crystal, space group, case, functional, result
As2Ga5Sb3(1 0 0) surface, No. 119, 8.4 Å slab, HSE06, calculated electronic band gap 1.08 eV
Ag2AlBO4, I-4, "(100) surface, 12.0 Å film", HSE06, E_vac − E_CBM 3.70 eV